First-principles data

| Crystal | Space group | Case | Theory | Remark | Result |
|---|---|---|---|---|---|
| Al7BN8 | Cm, #8 | Co_i, alloy with ordered site occupancies, growth conditions best suited to forming the defect, μ_Co − μ_Co(elemental) = 0 eV | r²SCAN with HSE06 band edges | a lower state may be missing; an unsure finite-size correction; not checked against measurements | charge-state +3 formation energy (E_F at the VB maximum) -1.17 eV |
| GaAl3P4 (gallium aluminum phosphide) | P-43m, #215 | Zr_Al, chemically ordered alloy, growth conditions giving the lowest formation energy, Δμ(Zr) = -2.08 eV, Δμ(Al) = -0.45 eV with respect to elemental Zr and Al | r²SCAN with HSE06 band edges + a polaron self-interaction correction | not checked against measurements | charge-state 0 formation energy (E_F at the VB maximum) 2.71 eV |
| ZrSiO4 | I41/amd | Na on Si's site, in the growth that favours it most, with chemical potentials relative to the elements of -2.56 eV for Na and -7.11 eV for Si | r²SCAN with HSE06 band edges + a polaron self-interaction correction | not converged with the cell's size; not checked against measurements | charge-state -2 formation energy (E_F at the VB maximum) 11.20 eV |
| rhombohedral MoS2 | - | Er_Mo, under the most favourable growth conditions for the dopant, Δμ_Er = -5.88 eV and Δμ_Mo = -2.91 eV relative to the elemental phases | r²SCAN+rVV10 with HSE06 band edges | an unsure finite-size correction; the guest's 4f shell is frozen; not checked against measurements | charge-state -3 formation energy (E_F at the VB maximum) 6.05 eV |
| Bi3SbTe6 | R-3m, #166 | Se_Te, ordered alloy, substitution at a 3a site surrounded by 6 bismuth atoms on average 3.26 Å away, grown to best favour this substitution, with selenium and tellurium chemical potentials of -0.37 and 0 eV referenced to the pure elements | r²SCAN+rVV10 with HSE06 band edges | not checked against measurements | charge-state 0 formation energy (E_F at the VB maximum) 0.10 eV; ΔH_f (E_F = E_VBM + E_g/2) 0.10 eV |
| zinc blende BP | - | Se_P, under the most favourable growth conditions for the dopant, Δμ_Se = -0.21 eV and Δμ_P = -0.7 eV relative to the elemental phases | r²SCAN with HSE06 band edges | not checked against measurements | charge-state +1 formation energy (E_F at the VB maximum) 0.38 eV; ΔH_f (E_F = E_VBM + E_g/2) 1.36 eV |
| 1T-HfS2 | P-3m1, #164 | Pb_Hf, under the most favourable growth conditions for the dopant, Δμ_Pb = -1.27 eV and Δμ_Hf = -5.1 eV relative to the elemental phases | r²SCAN+rVV10 with HSE06 band edges | a lower state may be missing; not checked against measurements | charge-state +1 formation energy (E_F at the VB maximum) 2.65 eV; charge-state 0 formation energy (E_F at the VB maximum) 1.93 eV |
| LiNbO3-type LiO3Ta | - | Ca_Ta, under the most favourable growth conditions for the dopant, Δμ_Ca = -5.98 eV and Δμ_Ta = -8.51 eV relative to the elemental phases | r²SCAN with HSE06 band edges | not checked against measurements | charge-state +1 formation energy (E_F at the VB maximum) 4.50 eV; charge-state 0 formation energy (E_F at the VB maximum) 6.22 eV; charge-state -1 formation energy (E_F at the VB maximum) 8.09 eV; charge-state -3 formation energy (E_F at the VB maximum) 10.38 eV; ΔH_f (E_F = E_VBM + E_g/2) 2.22 eV |
| orthorhombic YF3 | Pnma | H on F's site, on the 8d site with 3 Y + 8 F neighbours at a mean 2.55 Å, with the pure elements as reservoirs | HSE | not checked against measurements | charge-state -4 formation energy (E_F at the VB maximum) 43.54 eV |
| ScAl7N8 (scandium aluminum nitride) | Cm, #8 | Pd_i, ordered alloy, chemical potentials referenced to the elemental phases | HSE | a lower state may be missing; a hybrid suits this metal reservoir poorly; not checked against measurements | charge-state +4 formation energy (E_F at the VB maximum) 0.87 eV; charge-state +3 formation energy (E_F at the VB maximum) 1.25 eV; charge-state +2 formation energy (E_F at the VB maximum) 1.72 eV; charge-state +1 formation energy (E_F at the VB maximum) 2.86 eV |
| rhombohedral Bi2Se3 | R-3m, #166 | Pb_Bi, under the most favourable growth conditions for the dopant, Δμ_Pb = -1.33 eV and Δμ_Bi = -1.09 eV relative to the elemental phases | r²SCAN+rVV10 with HSE06 band edges + a hydrogenic model with r²SCAN's band mass | not checked against measurements | charge-state 0 formation energy (E_F at the VB maximum) 0.61 eV |
| GaAlSb2 | P-4m2 | Er on Ga's site, an ordered alloy, in the growth that favours it most, with chemical potentials relative to the elements of -2.23 eV for Er and 0 eV for Ga | r²SCAN+rVV10 with HSE06 band edges | the guest's 4f shell is frozen; not checked against measurements | charge-state 0 formation energy (E_F at the VB maximum) 2.04 eV; ΔH_f (E_F = E_VBM + E_g/2) 2.04 eV |
| cubic La2O3 | Ia-3, #206 | N_O, under the most favourable growth conditions for the dopant, Δμ_N = -1.03 eV and Δμ_O = -4.79 eV relative to the elemental phases | r²SCAN with HSE06 band edges | an unsure finite-size correction; not checked against measurements | charge-state +5 formation energy (E_F at the VB maximum) -4.82 eV |
| InAl3As4 (indium aluminum arsenide) | P-43m, #215 | W_In, chemically ordered alloy, growth conditions giving the lowest formation energy, Δμ(W) = 0 eV, Δμ(In) = -0.62 eV with respect to elemental W and In | r²SCAN with HSE06 band edges | an unsure finite-size correction; not checked against measurements | charge-state -3 formation energy (E_F at the VB maximum) 10.10 eV |
| B-Nb2O5 | - | Cr_i, dopant-favourable growth limit, μ_Cr − μ_Cr(elemental) = -1.45 eV | r²SCAN with HSE06 band edges | a lower state may be missing; an unsure finite-size correction; not checked against measurements | charge-state +6 formation energy (E_F at the VB maximum) -13.68 eV; charge-state +5 formation energy (E_F at the VB maximum) -12.74 eV; charge-state +4 formation energy (E_F at the VB maximum) -11.33 eV |
| cubic SrTiO3 | Pm-3m | interstitial Pd, in the growth that favours it most, with chemical potentials relative to the elements of 0 eV for Pd | r²SCAN with HSE06 band edges | a lower state may be missing; not checked against measurements | charge-state +2 formation energy (E_F at the VB maximum) -0.37 eV; charge-state 0 formation energy (E_F at the VB maximum) 5.38 eV; ΔH_f (E_F = E_VBM + E_g/2) 2.96 eV |
| luzonite AlAs4Ga3 | P-43m, #215 | Ti_i, alloy with ordered site occupancies, growth conditions best suited to forming the defect, μ_Ti − μ_Ti(elemental) = -1.32 eV | r²SCAN with HSE06 band edges | a lower state may be missing; an unsure finite-size correction; not checked against measurements | charge-state +4 formation energy (E_F at the VB maximum) 1.88 eV; charge-state +3 formation energy (E_F at the VB maximum) 1.66 eV |
| HfZrO4 (hafnium zirconium oxide) | P-1, #2 | Re_Zr, chemically ordered alloy, growth conditions giving the lowest formation energy, Δμ(Re) = 0 eV, Δμ(Zr) = -6.31 eV with respect to elemental Re and Zr | r²SCAN with HSE06 band edges | not checked against measurements | charge-state -3 formation energy (E_F at the VB maximum) 15.25 eV; ΔH_f (E_F = E_VBM + E_g/2) 1.09 eV |
| S3SeZn4 | P-43m, #215 | Al_i, alloy with ordered site occupancies, growth conditions best suited to forming the defect, μ_Al − μ_Al(elemental) = -0.28 eV | r²SCAN with HSE06 band edges | a lower state may be missing; the guest may have taken a host atom's site; not checked against measurements | charge-state +1 formation energy (E_F at the VB maximum) 1.52 eV |
| B-Ta2O5 | C2/c | interstitial Co, with the pure elements as reservoirs | HSE | a lower state may be missing; an unsure finite-size correction; a hybrid suits this metal reservoir poorly; not checked against measurements | charge-state +5 formation energy (E_F at the VB maximum) -8.85 eV |
| monoclinic HfO2 | - | Re_Hf, Δμ_i = 0 for all elements, relative to the elemental phases | HSE | a hybrid suits this metal reservoir poorly; not checked against measurements | charge-state -4 formation energy (E_F at the VB maximum) 27.48 eV |
| InAl3P4 (indium aluminum phosphide) | P-43m, #215 | Cu_In, chemically ordered alloy, growth conditions giving the lowest formation energy, Δμ(Cu) = -0.08 eV, Δμ(In) = -0.54 eV with respect to elemental Cu and In | r²SCAN with HSE06 band edges | not checked against measurements | charge-state +1 formation energy (E_F at the VB maximum) 1.66 eV; charge-state 0 formation energy (E_F at the VB maximum) 1.86 eV; charge-state -1 formation energy (E_F at the VB maximum) 2.68 eV; charge-state -2 formation energy (E_F at the VB maximum) 4.01 eV; ΔH_f (E_F = E_VBM + E_g/2) 1.48 eV |
| Pb₂ZrTiO₆ (PZT 50/50) | R3m, #160 | Er atom occupying a Pb lattice site, site 3a, first shell 9 × O at 2.77 Å on average, in the dopant's best-case growth limit, with Er at -6 eV and Pb at 0 eV versus their elemental reference phases | r²SCAN with HSE06 band edges + a polaron self-interaction correction | the guest's 4f shell is frozen; not checked against measurements | charge-state 0 formation energy (E_F at the VB maximum) 2.07 eV |
| InAlP2 (indium aluminum phosphide) | P-4m2, #115 | Gd_Al, under the most favourable growth conditions for the dopant, Δμ_Gd = -3.63 eV and Δμ_Al = -1.43 eV relative to the elemental phases | r²SCAN with HSE06 band edges | not converged with the cell's size; the defect may not keep this charge in a larger cell; the guest's 4f shell is frozen; not checked against measurements | charge-state +1 formation energy (E_F at the VB maximum) 2.22 eV |